Simulation summary

Pb2MoWO8 (I-4) was studied in WC (remark: doubtful: it includes the strain energy of another functional's geometry), where its energy of mixing from PbWO4 and PbMoO4 in the I41/a structure equals 0.209 meV/atom.